Simulation summary

According to PBEsol at r²SCAN's lattice, a Si_Ga center in monoclinic InGaZnO4 [P2/m] (Cs-symmetry configuration with q = +1, row-wise Ga–Zn order) has a mean distance from Si to 4 O neighbours (for the defect's Si) of 1.682 Å.